DFT results

formula	space group	method	result
Ba2Al2Te5	Pbca, orthorhombic	PET-MAD, harmonic, on a structure that the potential relaxed and DFT didn't	frequency of the softest zone-centre optic mode with a machine-learning interatomic potential (negative when imaginary) 30 cm-1; highest Γ-point phonon frequency without LO-TO splitting (machine-learning potential) 357 cm-1; phonon ω_min over cell-doubling q (ML potential, < 0 if imaginary) 30 cm-1; frequency of the most unstable phonon mode with a machine-learned interatomic potential (negative, or 0 if all modes are stable) 0 cm-1; highest phonon frequency from a machine-learned interatomic potential 357 cm-1; average phonon frequency from a machine-learning interatomic potential 129 cm-1
YAg3PdO4	Pnma, orthorhombic	PET-MAD, harmonic, on a structure that the potential relaxed and DFT didn't	frequency of the softest zone-centre optic mode with a machine-learning interatomic potential (negative when imaginary) 42 cm-1; highest Γ-point phonon frequency without LO-TO splitting (machine-learning potential) 632 cm-1; phonon ω_min over cell-doubling q (ML potential, < 0 if imaginary) 26 cm-1; frequency of the most unstable phonon mode with a machine-learned interatomic potential (negative, or 0 if all modes are stable) 0 cm-1; highest phonon frequency from a machine-learned interatomic potential 675 cm-1; average phonon frequency from a machine-learning interatomic potential 263 cm-1
RuV2O7	C2/m, monoclinic	PET-OMat, harmonic, on a structure that the potential relaxed and DFT didn't	frequency of the softest zone-centre optic mode with a machine-learning interatomic potential (negative when imaginary) 145 cm-1; highest Γ-point phonon frequency without LO-TO splitting (machine-learning potential) 920 cm-1; phonon ω_min over cell-doubling q (ML potential, < 0 if imaginary) 37 cm-1; frequency of the most unstable phonon mode with a machine-learned interatomic potential (negative, or 0 if all modes are stable) 0 cm-1; highest phonon frequency from a machine-learned interatomic potential 935 cm-1; average phonon frequency from a machine-learning interatomic potential 415 cm-1
InNbF8	P2_12_12, orthorhombic	PET-MAD, harmonic, on a structure that the potential relaxed and DFT didn't	frequency of the softest zone-centre optic mode with a machine-learning interatomic potential (negative when imaginary) 34 cm-1; highest Γ-point phonon frequency without LO-TO splitting (machine-learning potential) 713 cm-1; phonon ω_min over cell-doubling q (ML potential, < 0 if imaginary) 18 cm-1; highest phonon frequency from a machine-learned interatomic potential 719 cm-1
In2SbSe5	Pm, monoclinic	PET-MAD, harmonic, on a structure that the potential relaxed and DFT didn't	frequency of the softest zone-centre optic mode with a machine-learning interatomic potential (negative when imaginary) 9 cm-1; highest Γ-point phonon frequency without LO-TO splitting (machine-learning potential) 268 cm-1; phonon ω_min over cell-doubling q (ML potential, < 0 if imaginary) -16 cm-1; frequency of the most unstable phonon mode with a machine-learned interatomic potential (negative, or 0 if all modes are stable) -16 cm-1; highest phonon frequency from a machine-learned interatomic potential 268 cm-1
ordered InTe0.5S2.5	P-1, triclinic	PET-MAD, harmonic, on a structure that the potential relaxed and DFT didn't	frequency of the softest zone-centre optic mode with a machine-learning interatomic potential (negative when imaginary) 22 cm-1; highest Γ-point phonon frequency without LO-TO splitting (machine-learning potential) 367 cm-1; phonon ω_min over cell-doubling q (ML potential, < 0 if imaginary) 10 cm-1; frequency of the most unstable phonon mode with a machine-learned interatomic potential (negative, or 0 if all modes are stable) 0 cm-1; highest phonon frequency from a machine-learned interatomic potential 374 cm-1; average phonon frequency from a machine-learning interatomic potential 182 cm-1
YPd3Bi3	P3m1, trigonal	PET-MAD, harmonic, on a structure that the potential relaxed and DFT didn't	frequency of the softest zone-centre optic mode with a machine-learning interatomic potential (negative when imaginary) 5 cm-1; highest Γ-point phonon frequency without LO-TO splitting (machine-learning potential) 224 cm-1; phonon ω_min over cell-doubling q (ML potential, < 0 if imaginary) -33 cm-1; frequency of the most unstable phonon mode with a machine-learned interatomic potential (negative, or 0 if all modes are stable) -33 cm-1; highest phonon frequency from a machine-learned interatomic potential 224 cm-1
SrMn3HfN5	P4/nmm, tetragonal	PET-OMat, harmonic, on a structure that the potential relaxed and DFT didn't	frequency of the softest zone-centre optic mode with a machine-learning interatomic potential (negative when imaginary) 16 cm-1; highest Γ-point phonon frequency without LO-TO splitting (machine-learning potential) 729 cm-1; phonon ω_min over cell-doubling q (ML potential, < 0 if imaginary) 8 cm-1; frequency of the most unstable phonon mode with a machine-learned interatomic potential (negative, or 0 if all modes are stable) 0 cm-1; highest phonon frequency from a machine-learned interatomic potential 755 cm-1; average phonon frequency from a machine-learning interatomic potential 318 cm-1